interstitial O2 in amorphous Ga-Zn-O (Ga:Zn = 5:1), averaged over void-adjacent sites
functional: HSE06 + transition-state theory with r²SCAN prefactors
remark: a learned potential made the glass; not checked against measurements; it may sooner change its charge at most sites; a lower hop is often missed; one hop doesn't show how mobile it is
log10 of the lowest-barrier hop rate per second for O2 migration, charge 0, at 100 °C: -12.4
log10 of the lowest-barrier hop rate per second for O2 migration, charge 0, at 250 °C: -5.3
log10 of the lowest-barrier hop rate per second for O2 migration, charge 0, at 400 °C: -1.4

amorphous mixed oxide of indium, gallium and zinc in the atomic proportions 2:3:1, O atom (bonded to 2 In, 1 Ga and 1 Zn; to 2 In and 1 Ga without the defect; 3.08 Å from the defect) at interstitial H (charge -1; as a hydroxyl; nearest metals Ga at 2.4 Å, Ga at 2.5 Å, In at 2.6 Å, Ga at 2.7 Å and In at 2.9 Å)
functional: HSE06 on r²SCAN geometries
remark: such values missed their lab check; a learned potential made the glass; it may ionize in a larger cell; metals trap two of the electrons, and in HSE06 such forms are almost never as stable as charge +1
¹⁷O NMR quadrupolar coupling parameter C_Q: 4.18 MHz

amorphous HfO2 film on amorphous SiO2, O atom (bonded to 3 Hf at 2.06 to 2.22 Å; 2.2 Å from the defect's centre; 2.2 Å into the amorphous HfO2 from the interface) at an O vacancy with added H (charge +1; 1.2 Å into the amorphous HfO2 from the interface) in a stack
functional: HSE06 ΔSCF
remark: atoms' shifts narrowly missed their lab check; one small model of the interface
O 1s CLS vs. the same atom with the defect absent: 0.38 eV

Pca2₁ Hf0.5Zr0.5O2 with Al on 12.5% and Mo on 6.25% of the cation sites, cell and ions relaxed to zero stress, single Hf13Zr13Al4Mo2O64 SQS cell, single-domain state, 1 along the long axis, 3 along P measured from the fluorite phase
functional: r²SCAN+rVV10
remark: not checked against measurements; uncertain, as one strain is very soft
piezoelectric strain coefficient d33: -3.4 pm/V
piezoelectric strain coefficient d31: -12.1 pm/V
piezoelectric strain coefficient d32: -2.6 pm/V
piezoelectric strain coefficient d15: -13.4 pm/V
piezoelectric strain coefficient d24: 8.4 pm/V

Ir(acac)(CO)2(ads) → Ir(CO)2(ads) + acac(ads) on Ir(211) at a precoverage of 5.5 H nm⁻², 1.82 nm² cell, acac: acetylacetonate
functional: harmonic transition-state theory on rev-vdW-DF2
remark: this method missed its lab check on clean surfaces' barriers; an adsorbed state may be short-lived; may be too fast, as any rise to the separated fragments isn't counted
lg(k_fwd/s⁻¹) at 200 °C: 10.8
lg(k_fwd/s⁻¹) at 300 °C: 11.3
lg(k_fwd/s⁻¹) at 400 °C: 11.6

amorphous In-Ga oxide (In:Ga = 1:2), O atom (bonded to 3 Ga; 3.62 Å from the defect) at an O vacancy holding one H (charge -1; as H on metal; the missing O was bonded to 1 In and 2 Ga; nearest metals Ga at 1.8 Å, In at 2.1 Å, Ga at 2.4 Å, In at 3.0 Å and Ga at 3.6 Å)
functional: DFT-r2SCAN
remark: such values missed their lab check; a learned potential made the glass; it may ionize in a larger cell; metals trap two of the electrons, and in HSE06 such forms are almost never as stable as charge +1
¹⁷O NMR quadrupolar coupling parameter C_Q: 6.10 MHz
electric-field-gradient (EFG) asymmetry η: 0.22

amorphous indium gallium oxide with an atomic In:Ga ratio of 1:1, In atom (bonded to 6 O; 3.99 Å from the defect) at an O vacancy (charge 0; the missing O was bonded to 2 In and 2 Ga; nearest metals Ga at 1.3 Å, In at 1.9 Å, In at 2.2 Å, Ga at 2.6 Å and Ga at 3.6 Å)
functional: HSE06 on r²SCAN geometries
remark: such values missed their lab check, which had only other elements; a learned potential made the glass; the sign means little, as η is near 1
C_Q(¹¹⁵In): 263 MHz

amorphous In-Zn oxide (In:Zn = 5:1), In atom (bonded to 5 O; 3.49 Å from the defect) at an O vacancy (charge 0; the missing O was bonded to 3 In; nearest metals In at 2.3 Å, In at 2.3 Å, In at 2.4 Å, In at 2.8 Å and In at 3.2 Å)
functional: LAK on r²SCAN geometries
remark: such values missed their lab check, which had only other elements; a learned potential made the glass; the sign means little, as η is near 1
C_Q(¹¹⁵In): -163 MHz

sapphire (aluminum oxide), interstitial Ta, charge +2, spin 1/2, about Ci symmetry, nucleus: Ta with 6 O at 2.08 to 2.11 Å and 2 Al at 2.33 Å, part of the defect and with the most spin
functional: DFT-HSE06
remark: transition-metal guests' couplings missed their lab check; this charge is never the stable one; much of the isotropic part may be the PAW potential's error; the PAW potential made test molecules' isotropic parts too large; the orbital term is left out, and may be large; the isotropic part lacks core polarization; in a test radical the isotropic part was over 25% off the all-electron value
tantalum-181 hyperfine A-tensor principal value closest to zero: -443 MHz
A(¹⁸¹Ta) principal component (intermediate in magnitude): -479 MHz
¹⁸¹Ta hyperfine tensor principal value of largest magnitude: -650 MHz

extra cobalt atom in a bond-switched, ordinary-density glassy SiO2 model, E_F halfway between the valence and conduction band edges
functional: DFT-r2SCAN
remark: not checked against measurements; the glass is a bond-switching model
energetically favoured charge state: 1 e

Lu2Ni2In (space group Cmmm), in the setting with a < b
functional: RPBE
remark: not checked against measurements
electron-phonon mass enhancement parameter λ: 0.259
a-axis transport EPC constant: 0.261
λ_tr along the b axis: 0.243
λ_tr along the c axis: 0.294
ω_ln (log-averaged phonon frequency): 11.6 meV

Ti (titanium) (space group P6_3/mmc), freestanding 1.27-nm-thick (10-10)-oriented thin film, thickness 10 atomic layers, two Ti-terminated surfaces, each cut 0.85 Å above the underlying layer, T = 300 K, I ∥ [0001]
functional: DFT-r2SCAN
remark: not checked against measurements; magnetic here, unlike the bulk, perhaps spuriously; functionals differ widely on its moments
width-normalised ballistic conductance for a chemical potential shift of -0.2 eV: 8.57 G₀/nm
width-normalised ballistic conductance for a chemical potential shift of -0.1 eV: 8.30 G₀/nm
width-normalised ballistic conductance for a chemical potential shift of +0.1 eV: 10.0 G₀/nm
width-normalised ballistic conductance for a chemical potential shift of +0.2 eV: 11.8 G₀/nm

hydroxylated monoclinic ZrO2(-111), with 4.5 bridging OH per nm², Se atom (in HSe; bonded to H, and to Zr of the surface; accepting 2 H bonds from O) of reacted H2Se (split into HSe (on Zr) and H (on O)), coverage 0.75 per nm²
functional: r²SCAN+rVV10
remark: other products may be lower
internuclear distance of the selenium-hydrogen bond: 1.47 angstrom
d(Se–Zr_surf): 2.77 angstrom
min. accepted H-bond length (H···A, donor O): 2.27 angstrom
vertical position with respect to the top non-H surface atom prior to adsorption: 1.1 angstrom

baddeleyite-type hafnia, W on the Hf site complexed with interstitial H, total spin moment of 2 μB in the -1 charge state and 1 μB in the -2 charge state, with a metastable structure in the -1 charge state
functional: DFT-HSE06
mass-weighted lattice relaxation ΔQ between the -1 and -2 charge states: 5.74 amu^½ Å
peak atomic displacement for the -1/-2 charge-state pair: 0.57 angstrom

a-InGaZnO4 terminated by OH at an areal density of 6.9 nm⁻², band of the bend of OH bonded to Ga (one mode per cell) at the reacting site after the step O-H* + Si(OEt)4 → O-Si(OEt)3* + EtOH, cell area 1.2 nm²
functional: rev-vdW-DF2
remark: not checked against measurements; one small patch, and a learned potential made the glass; the product may have lower forms
infrared intensity per cell for polarization perpendicular to the surface: 32 km/mol

Al2SiO5 (amorphous), reaction Si-O + HCl → Si-Cl + H-O of one molecule with one Si-O bond, at a typical Si–O–Si linkage of 144°, breaking bond 1.61 Å, target Si bonded to 4 O, leaving O to 2 Si
functional: rev-vdW-DF2 on r²SCAN+rVV10 geometries
remark: the same calculation in r2SCAN+rVV10 missed its lab check on reaction energies; a learned potential made the glass; other bonds change too; the search is unsure in glasses with a metal; includes a lasting rearrangement of the glass
ΔE_r with respect to the isolated gas molecule and the empty glass host (exothermic if < 0): 1.87 eV